AlN2STi4 (P-6m2) by r²SCAN => 400–700 nm absorption cross section per volume of a sphere in water in the small-particle limit 16 μm²/μm³, 700–1350 nm absorption cross section per volume of a sphere in water in the small-particle limit 5.4 μm²/μm³
Hf2MoGa (P4/mmm) by r²SCAN => 400–700 nm absorption cross section per volume of a sphere in water in the small-particle limit 9.0 μm²/μm³, 700–1350 nm absorption cross section per volume of a sphere in water in the small-particle limit 6.1 μm²/μm³